DFT results

compound	space group	system	functional	remark	surface energy σ [J/m²]
Nb2CSi(11-20) surface	P6_3/mmc	6.4 Å thick film	DFT-PBEsol	-	2.7
V9Ir	C2/m	(010) surface, 4.2 Å film	DFT-HSE06	doubtful: it includes the strain energy of another functional's geometry	3.0
PbPo	Fm-3m	(001) surface, 6.6 Å film	WC	doubtful: it includes the strain energy of another functional's geometry	0.2
Hf2N	P-3m1	(10-10) surface, 8.3 Å film	DFT-HSE06	doubtful: it includes the strain energy of another functional's geometry	2.8